| crystal | space group | system | theory | result |
|---|---|---|---|---|
| Al2AgNi | R3m | ε_biax = +3% in the (0001) plane | DFT (PBEsol) | density of states within about 0.2 eV of the Fermi level 0.515 states/eV per atom; mean Fermi velocity 5.313 10⁵ m/s; mean in-plane stress, positive in tension 5.077 GPa |
| Mo3TiN4 | P2/m | ε_biax = -0.8% in the (001) plane | DFT (r2SCAN) | density of states within about 0.2 eV of the Fermi level 0.410 states/eV per atom; energy relative to the unstrained cell 3.028 meV/atom; mean in-plane stress, positive in tension -5.822 GPa |